formula  space group  system  functional  nearest-neighbor W–C distance [Å]  spring constant for stretching between tungsten and the closest carbon atom [eV/Å²]  distance from W to each of its 2nd to 3rd closest C neighbors [Å]  radial force constant kr between W and each of the 2nd to 3rd closest neighbouring C atoms [eV/Å²]  interatomic distance r(W–C) to the 4th closest C atom [Å]  W–C stretching force constant for the 4th nearest C atom [eV/Å²]
C  Fd-3m  tungsten at an interstitial site (W_i), charge-neutral  DFT (r2SCAN)  1.76  49.4  1.86  38.6  1.87  37.5